{"formula": "rhombohedral H4SnNI3", "sg": "No. 146", "xc": "HSE06", "theoretical lowest direct band-gap energy E_dir [eV]": 2.498}